First-principles data

Cd2SnSiP4 [I-4] | r²SCAN+rVV10 | V/N 23.1 Å³ per atom
InAsO3 [Pnma], (001) surface | r²SCAN | surface formation energy 0.32 J/m2
KBaMn<sub>4</sub>P<sub>4</sub> [#65] | r²SCAN | shear modulus G 28 GPa | Young's modulus E 69 GPa
As<sub>2</sub>S<sub>5</sub> [#2] | the RPA on formation and cohesion (on r²SCAN's orbitals) (remark: from grey As) | RPA formation energy -0.02 eV/atom; vs experiment: As2S5 (amorphous): formation enthalpy = -146 kJ/mol (298.15 K)